Computed values

Task: estimate the r2SCAN meta-GGA result for antimony at the Σ5 (310)[001] symmetric tilt grain boundary in bcc molybdenum (1 solute atom per 0.78 nm²) (remark: this method missed its lab check).
Answer: ΔE_seg for the most stable segregation site, bulk Mo substitutional reference (negative = attractive) -0.81 eV

Task: estimate the r2SCAN meta-GGA result for Ni segregated to the coincidence interface between Mo(110) and Si-terminated 3C-SiC(111) (energetically preferred interstitial site, solute coverage of one atom per 0.84 nm², surface unit cells matched 6:5, relative rotation 19.5°, 2.3% and 0.2% strain on SiC) (remark: not checked against measurements; an idealized interface, with no sites tried inside the SiC).
Answer: E_seg vs. substitutional solute in bulk Mo (E_seg < 0: segregation favored) -0.59 eV

Task: estimate the RPBE result for Zn at the Mo(110)/TiN(111) coincidence interface with Ti-terminated TiN (interfacial solute density of one atom per 0.98 nm², 14:13 surface cells in coincidence at 0.8°, TiN side strained by 0.2% and -2.7%) (remark: not checked against measurements; an idealized interface, with no sites tried inside the TiN).
Answer: ΔE_seg for the most stable segregation site, bulk Mo substitutional reference (negative = attractive) -0.30 eV

Task: estimate the r2SCAN meta-GGA result for Ag at the Mo/TaN coincidence phase boundary, (110) plane of Mo against the N-terminated (0001) plane of WC-type TaN (most open Mo site substituted (one solute per 1.05 nm²), 15:14 commensurate cells, misorientation 0.4°, TaN strains 1.4% and -0.7%) (remark: not checked against measurements; an idealized interface, with no sites tried inside the TaN).
Answer: E_seg vs. substitutional solute in bulk Mo (E_seg < 0: segregation favored) -0.34 eV